HSE06 on r2SCAN geometries predicts that an O atom (neighbours Ga at 1.92 Å (which has 4 O), Zn at 1.97 Å (4 O), In at 2.13 Å (5 O), Zn at 2.25 Å (5 O); 2.48 Å from the defect) at an O vacancy (charge 0; the missing O was bonded to 3 In and 1 Ga; nearest metals Ga at 1.8 Å, In at 2.0 Å, In at 2.3 Å, In at 2.6 Å and Ga at 3.6 Å) in InGaZnO₄ (amorphous) (remark: such values missed their lab check; a learned potential made the glass; it may ionize in a larger cell) has a quadrupole coupling C_Q of ¹⁷O of 2.24 MHz and a field-gradient asymmetry η of 0.58.